Simulation summary

According to B3LYP-D4/C-PCM, the second transition state of H3PO4-aided water attack on the SiGe model cluster Si(GeH3)2(OH)-GeH3 in aqueous solution (Si–Ge cleavage pathway) (3 further explicit waters, etchant at 1 mol/L, direct path with no adduct; at this point: 2 H transfers) has a Si–Ge distance to the leaving group of 4.159 angstrom and an absolute value of the imaginary frequency of 1283 cm-1.